Computed values

Q: What does DD-RSH-CAM give for Mo on Al's site in alpha-AlF3 in R-3c?
A: The photoluminescence linewidth at 300 K for recombination of a conduction-band electron with the defect in charge state +1 is 0.94 eV.

Task: estimate the HSE06 hybrid DFT result for the V_{N}-V_{B} complex in h-boron nitride (at the measured lattice, charge -1, spin 1/2, about C2v symmetry, nucleus: N with 2 B at 1.39 to 1.40 Å, with the most spin, mean of 2 alike) (remark: the sign means little, as η is near 1).
Answer: ¹⁴N nuclear quadrupole coupling constant -0.87 MHz and electric field gradient asymmetry parameter 0.98

Q: What does r2SCAN on rescaled RPBE geometries give for H trapped at a vacancy in cobalt in Fm-3m (1 bar H2 atmosphere, ferromagnetic host with equilibrium vacancy content, ignoring any compound formation) (remark: not checked against measurements; this functional tends to overestimate metals' moments)?
A: The common logarithm of the equilibrium H-to-host atom ratio in solid solution at 100 °C is -25.9, the common logarithm of the equilibrium H-to-host atom ratio in solid solution at 400 °C is -15.4 and the common logarithm of the equilibrium H-to-host atom ratio in solid solution at 800 °C is -10.5.

Task: estimate the harmonic transition-state theory on rev-vdW-DF2 result for SiHBr2* → SiHBr* + Br* on the Si-terminated Mo3Si(110) surface (remark: this method missed its lab check on barriers).
Answer: log₁₀ of the forward rate constant k_f (s⁻¹) at 200 °C 10.6, log₁₀ of the forward rate constant k_f (s⁻¹) at 300 °C 10.9, log₁₀ of the forward rate constant k_f (s⁻¹) at 400 °C 11.1 and log10 k_b (s⁻¹ per site, unit coverages) at 300 °C 10.1

Q: What does PBE0-D3(BJ)/SMD//B3LYP-D4 give for the reaction HCl + Ga(OH)2(PH2)(H2O) → PH3 + GaCl(OH)2(H2O) in aqueous solution (in pure water, 1 M undissociated molecules, continuum solvation only) (remark: checked against only a few measurements)?
A: The ΔG_rxn at 25 °C is -77.4 kJ/mol.

Task: estimate the HSE06 ΔSCF on r2SCAN+rVV10 geometries result for a surface O atom (bonded to Hf, and to Hf of the adsorbate; accepting an H bond from O; level with the adsorbate-free surface's top heavy atom) beside the adsorbed product of the step O-Hf(NEtMe)3* → O-Hf(NEtMe)(NMeCHMe)* + HNEtMe (earlier: Hf(NEtMe)4 binds at O-H and loses NEtMe as HNEtMe) on HfO2(-111) (monoclinic, hydroxylated, 2.3 terminal OH nm⁻² + 2.3 bridging OH nm⁻²) (surface coverage 0.76 nm⁻²) (remark: its lab check passed, but had no case like this; the product may have lower forms).
Answer: O 1s core-level binding energy (CLBE, from the surface's pre-adsorption vacuum level, aligned to one measured peak) 534.93 eV and O 1s CLS relative to the substrate component -0.27 eV

Q: What does r2SCAN ΔSCF on r2SCAN+rVV10 geometries give for an F atom (bonded to C; one of 7 alike) of intact adsorbed octafluorocyclobutane on bare α-Al2O3(0001) (coverage 0.73 per nm²) (remark: its lab check passed, but had no case like this; less sure, as electrons probably drifted into a level that the hole pulls down)?
A: The F 1s core-level binding energy (CLBE, from the surface's pre-adsorption vacuum level, aligned to one measured peak) is 694.67 eV.

Task: estimate the DD-r2SCAN result for V_{N} in beta-silicon nitride (N site type: 3 × Si at mean 1.73 Å, spin polarization 0 μB at q = +3 and 1 μB at q = +2) (remark: one charge is never the lowest (negative U)).
Answer: mass-weighted structural difference ΔQ = (Σ m_i ΔR_i²)^½ between charge states +3 and +2 3.68 amu^½ Å and largest shift in atomic position between the relaxed +3 and +2 charge states 0.39 Å

Q: What does LAK give for a stack of amorphous Al2O3 between TiN(001) electrodes with 5.2 more O per nm² (interface 1) (remark: one small model of the interface; the same calculation in HSE06 failed its lab check)?
A: The SBH for electrons at the metal/oxide contact is 3.18 eV.

Q: What does RPBE//rev-vdW-DF2 give for the surface dissociation step Si3H8* + * → SiH3SiH2SiH2* + H* on Ni/Si-terminated NiSi(111) (remark: not checked against measurements)?
A: The ΔE_rxn (species adsorbed separately) is -1.12 eV.

Task: estimate the PBEsol ΔSCF on r2SCAN+rVV10 geometries result for an O atom (in C5H7O2; bonded to C, and to Si of the surface; O-C 1.30 Å, O-surface Si 1.74 Å) of reacted acetylacetone (enol) (split into C5H7O2 (on Si) and H (on O)) on dried amorphous SiO2, with strained, exposed Si and 1.4 free OH per nm² (coverage 0.69 per nm²) (remark: its lab check passed, but had no case like this; one small patch, and a learned potential made the glass; the surface is metastable, as it has a lower form; other products may be lower).
Answer: O 1s core-level binding energy (CLBE, from the surface's pre-adsorption vacuum level, aligned to one measured peak) 539.17 eV and O 1s CLS relative to the substrate component 0.99 eV

Task: estimate the r2SCAN meta-GGA result for Mn on Al's site at the top of the slip by 1/6[11-2] on (111) in aluminum in Fm-3m.
Answer: d_NN(Mn), site closest to fault plane 2.731 Å, d_NN(Mn) far from the fault 2.779 Å and ΔV_rel at a site remote from the fault plane -3.9 Å^3

Q: What does r2SCAN+rVV10 give for a ferroelectric Pca2_1 Hf0.5Zr0.5O2(001) film sandwiched between Ti-terminated TiN(111) electrodes under short-circuit conditions (8 cation planes thick, ordered alloy, rock-salt TiN strained to fit the film, abrupt single-domain model, polarization counted from cubic fluorite, with 1 O removed for each outermost cation at its top interface, polarized toward the top interface) (remark: not checked against measurements)?
A: The ε_zz at the film center (relative to bulk at the same in-plane lattice) is 0.2 % and the bulk ⟨Δz⟩ (mean out-of-plane polar cation–anion offset) is 0.29 Å.

Q: What does harmonic transition-state theory on r2SCAN+rVV10//rev-vdW-DF2 give for Al(CH3CH(CH2)CH3)3F* + TaF4* → Al(CH3CH(CH2)CH3)2F* + Ta(CH3CH(CH2)CH3)F4* on the Al-terminated Al3Ta(110) surface (remark: the same calculation in rev-vdW-DF2 missed its lab check on barriers; the barrier may be too low, as DFT didn't follow the whole path)?
A: The base-10 logarithm of the per-site forward rate constant in s⁻¹ at 200 °C and unit coverages is -2.0, the base-10 logarithm of the per-site forward rate constant in s⁻¹ at 300 °C and unit coverages is 0.4, the base-10 logarithm of the per-site forward rate constant in s⁻¹ at 400 °C and unit coverages is 2.2 and the log10 k_b (s⁻¹ per site, unit coverages) at 300 °C is -2.5.

Q: What does r2SCAN meta-GGA give for Sc-doped polar orthorhombic ZrO2 (Pca2₁) with Sc on 6.25% of cation sites and charge-compensating vacancies on 1.56% of O sites (single-domain (111) epitaxial film at -3% in-plane biaxial strain, single Zr30Sc2O63 SQS, 1 ∥ long axis, 3 ∥ polarization defined relative to the fluorite phase) (remark: not checked against measurements)?
A: The C11 is 405 GPa, the C22 is 397 GPa, the C33 is 390 GPa, the C23 is 138 GPa, the C13 is 140 GPa and the C12 is 180 GPa.

Task: estimate the HSE06 ΔSCF on r2SCAN+rVV10 geometries result for a surface Zn atom (bonded to 3 O, and to C of the adsorbate; 1.1 Å below the adsorbate-free surface's top heavy atom) beside reacted GaMe3 (split into C2H6Ga (on O) and CH3 (on Zn)) on hydroxylated w-ZnO(0001) with a bridging OH coverage of 5.6 nm⁻² (surface coverage 0.92 nm⁻²) (remark: its lab check passed, but had no case like this; the slab has an unscreened polarization field; the slab's own field lowers the top's lines by roughly 0.2 eV against the substrate's; other products may be lower).
Answer: Zn 2p3/2 CLS relative to the substrate component -0.32 eV